| formula | symmetry | theory | bulk modulus [GPa] |
|---|---|---|---|
| Ta3Si | #86 | DFT (PBEsol) | 220 |